Computed values

[PET-MAD-S 1.6 (machine-learned potential)] In7N2P4As (R3m) (remark: without LO-TO splitting): top zone-centre optical mode = 532 cm⁻¹
[DFT-HSE06] GaNi2Pd (P4/mmm), +0.8% biaxial strain in the (110) plane (remark: doubtful: it relaxed to a cell whose proportions differ from the given one's by over 8%; without LO-TO splitting): top zone-centre optical mode = 239 cm⁻¹
[DFT-PBEsol] AuRb5O2Te (P4/mmm) (remark: without LO-TO splitting): top zone-centre optical mode = 585 cm⁻¹
[HSE06+BSE] Ga2CaP2O7 (R32): exciton binding energy (lowest direct state) = 0.911 eV, lowest bright exciton energy = 4.187 eV, n at 589 nm including e–h interaction = 1.878
[SCAN+rVV10] Ti4In (Immm): calculated band gap = 0.00 eV
[HSEsol] Zn2TiSi (P4/mmm), +2% biaxial strain in the (001) plane: minimum optical phonon frequency ω_min at the Γ point (imaginary modes negative) = 157.8 cm⁻¹
[DFT-PBEsol] GaAg2ZnBa (I4mm): V/N = 22.5 Å^3/atom
[PET-OMat-S (machine-learned potential)] Sn3SiGe4 (Cm), +3% uniaxial strain along [001]: minimum optical phonon frequency ω_min at the Γ point (imaginary modes negative) = 37.96 cm⁻¹